Computed values

Crystal  System  Method  Remark  Result
amorphous SiO2 slab with 4.1 Si-bound CH3 groups per nm² of surface  etch step (*O)3Si(CH3) + H2O(g) → (*O)2Si(CH3)(OH) + *OH (H2O breaking the Si-O back bond), at the Si that starts bonded to O at 1.62, O at 1.64, O at 1.67 and C at 1.85 Å, whose 1.62 Å bond breaks, 1.45 nm² cell  r2SCAN+rVV10  one patch of a glass that a learned potential made; one site of one small amorphous model  highest occupied level of the slab (before the step, relative to vacuum) -7.25 eV; lowest unoccupied level of the slab (before the step, relative to vacuum) -1.11 eV; change in the cell's outward dipole (at the transition state, from the surface before the step) 0.04 e Å
clean 2×1-reconstructed Si(001)  reaction In(CH3)3(g) → In(CH3)2* + CH3* (dissociative adsorption; the two halves go to the two atoms of one dimer) at whichever two nearby dimer atoms give the lowest path (bare Si and bare Si), 2.36 nm² cell  r2SCAN+rVV10  its k-points omit Γ, so the gap may be too wide  highest occupied level of the slab (before the step, relative to vacuum) -5.35 eV; lowest unoccupied level of the slab (before the step, relative to vacuum) -4.77 eV